{"compound": "YSi2TaO8", "space_group": "I-4m2, no. 119", "system": "-2% uniaxial strain parallel to [100]", "method": "DFT-PBE", "volume [Å³/atom]": 11.1}